First-principles data

BLYP gives Ta2VMo2 in #166 a calculated band gap of 0.0 eV.

DFT-r2SCAN predicts that BaZrPt in #129 has an average volume per atom of 29 Å3/atom.